Calculated properties

## isolated slab with 8 metal-atom layers built from bulk P42/nmc HfO$_2$ in the (001) orientation, Miller indices referred to a 3.6 × 3.6 × 5.2 Å cell, 2 H$_2$O adsorbed per 25 Å² surface cell on each side
r²SCAN+rVV10 results
remark: not checked against measurements; it may have no barrier to the lower form; only metastable
excess energy over the bulk monoclinic (P21/c) polymorph and free H$_2$O molecules at 0 K: 166.4 meV per cation
excess energy over the most stable geometry identified for the same slab: 146 meV per cation

## isolated slab with 6 metal-atom layers built from bulk P42/nmc ZrO$_2$ in the (001) orientation, Miller indices referred to a 3.6 × 3.6 × 5.2 Å cell, 4 H$_2$O adsorbed per 26 Å² surface cell on each side
HSE06 on r²SCAN+rVV10 geometries results
remark: not checked against measurements; it may have no barrier to the lower form; only metastable
excess energy over the bulk monoclinic (P21/c) polymorph and free H$_2$O molecules at 0 K: -36.9 meV per cation

## a free-standing (100) film of 6 cation layers cut from antipolar orthorhombic (Pbca) Hf0.5Zr0.5O2, indexed on a 10.0 × 5.2 × 5.1 Å cell, Hf and Zr in alternate planes, with 2 H2O taken up on each face per 27 Å² cell
r²SCAN on r²SCAN+rVV10 geometries results
remark: not checked against measurements
excess energy over the bulk monoclinic (P21/c) polymorph and free H$_2$O molecules at 0 K: 2.5 meV per cation
bulk energy of the parent phase with respect to monoclinic P21/c bulk: 40.9 meV per cation